Calculations on monoclinic Li4Sr2MgSi2N6 (space group No. 12) (temperature: 300, mass of: Mg, mass: 3.0) with Boltzmann equation in r2SCAN, with Mg's mass set to 3 yield a coherence fraction κ_C/(κ_P + κ_C) at 300 K from r2SCAN BTE calculations with one element's mass modified of 16.00 %, a four-phonon contribution to the total scattering rate of heat-carrying phonons at 300 K with one element's mass modified (BTE, r2SCAN) of 10.0 %, a phonon mean free path at 50% cumulative lattice thermal conductivity at 300 K (BTE, r2SCAN, one element's mass changed) of 15.4 nm, an a-axis lattice thermal conductivity κ_lat at 300 K with mass substitution on one element (r2SCAN, phonon BTE) of 3.06 W m⁻¹ K⁻¹, a κ_L along b at 300 K (r2SCAN, phonon BTE, modified mass for one element) of 2.27 W m⁻¹ K⁻¹ and a r²SCAN Boltzmann transport lattice thermal conductivity κ_lat along c at 300 K with an artificial mass for one element of 3.06 W m⁻¹ K⁻¹.
With r2SCAN, we obtain for monoclinic Ba3Ti3O8 (space group No. 12) a volume of 14.0 Å^3/atom.
Calculations on the (010) facet of monoclinic PbAl2Br8 (space group No. 12) with r2SCAN+rVV10 yield a surface energy γ of 0.08 J m-2.
Calculations on RbCa2Nb3O10 (space group P4/mmm) with MPB, on r2SCAN with the gap of HSE06 yield a minimum wavelength for anomalous GVD in a waveguide of 634 nm.
Calculations on the (110) surface of B2 PdAl (space group Pm-3m) with r2SCAN yield a WF of 4.84 eV.
With r2SCAN, we obtain for monoclinic MgBe2Se3 (space group No. 9) a lattice thermal conductivity along the most conductive direction at 300 K (BTE, r2SCAN) of 20.03 W m⁻¹ K⁻¹.
Calculations on orthorhombic ScCoSn (space group No. 62) with r2SCAN yield a volume of 18.5 Å^3/atom.
Calculations on trigonal Cs2PtF6 (space group No. 164) with r2SCAN+rVV10 yield a crystallographic density D_x of 5.91 g/cm^3, an energy relative to competing phases of -74 meV atom⁻¹ and a cohesive energy of the solid of 3.89 eV/atom.
With r2SCAN+U, we obtain for monoclinic Ba2CuTeO6 (space group No. 12) a magnetic moment of 0.00 μ_B/atom.
Calculations on ZnInPS (space group R3m) with AMSET without the carriers' screening of phonons (r2SCAN's bands fitted to HSE06's, with spin-orbit coupling) yield an n-type carrier mobility at 600 K computed with AMSET of 140 cm²/Vs, a peak n-type thermoelectric power factor S²σ at 600 K from AMSET of 4.9 μW/(cm K²), an AMSET thermopower at n = 10¹⁹ cm⁻³ and T = 600 K of -171 uV/K, a peak n-type ZT at 600 K with an assumed lattice thermal conductivity of 0.24, a second-best-axis μ_n at 600 K computed with AMSET of 139 cm²/Vs and a Fröhlich scattering rate for electrons in the pristine material at 600 K of 67.6 per ps.
With r2SCAN, we obtain for tetragonal ZrTa2N (space group No. 129) a square root of the Fermi-surface average of v_F² of 4.39 10⁵ m/s, a ħω_p,a of 4.84 eV, an ω_p,b of 4.84 eV and an intraband plasma frequency for c-axis polarisation of 3.84 eV.
Calculations on rhombohedral Li2MoO4 (space group No. 148) with r2SCAN, of the electrons alone, at long wavelengths yield a birefringence δ of 0.003 and an optical refractive index of 1.669.
Calculations on ZnSiAsP (space group Cc) with r2SCAN+rVV10 yield a magnetic moment of 0.00 μ_B/atom.
Calculations on monoclinic Bi3PTe2 (space group No. 15) with r2SCAN+rVV10 yield a second-highest principal plasma energy divided by the highest of 0.67, a flat-surface solar absorptance of 22 %, a light transmittance τ_v of a layer of thickness 200 nm under daylight illumination of 0.00 %, a plasmonic figure of merit −ε′/ε″ at 555 nm of 1.36, a reflectance R at λ = 555 nm of 81 % and an absolute reflectance anisotropy between polarizations at 555 nm of 5 points.
Calculations on hexagonal LuCu4In (space group No. 186) with r2SCAN yield a magnetic moment of 0.00 μ_B/atom.
Calculations on the (0001) surface of SmMn6Sn6 (space group P6/mmm) with r2SCAN yield a surface energy γ of 0.89 J m-2.